| Formula | Symmetry | Theory | Result |
|---|---|---|---|
| orthorhombic Bi1 In1 Te1 | Pnma | HSE06 with spin-orbit coupling | HSE06+SOC band gap 0.34 eV; E_inv (HSE06, negative for inverted bands) 0.39 eV |
| triclinic Bi7 In1 O48 V8 Zn16 | P1 | r2SCAN | ρ 6.13 g/cm^3; energy above the lowest-energy combination of other phases 15 meV atom⁻¹; cohesive energy of the solid 4.62 eV/atom |
| Ca3Al2P4 | C2/c | r2SCAN+rVV10 | donor level depth E_C − E_D (hydrogenic model) 68.8 meV; hydrogenic donor radius 6.7 Å; static dielectric constant for point-charge screening 15.8 |
| tetragonal ordered MgTe0.0625Se0.5S0.4375 | I-42m | r2SCANh | calculated band gap with SOC 3.58 eV; ρ 2.85 g/cm^3; energy above the lowest-energy combination of other phases 29 meV atom⁻¹ |